r2SCAN meta-GGA run on Ag6AsNO8 (P23, #195) (remark: doubtful: it includes the strain energy of another functional's geometry) finished: energy of mixing ΔE_mix (reference states: Ag3AsO4 and Ag3NO4, both in space group P-43n) = 14.45 meV atom⁻¹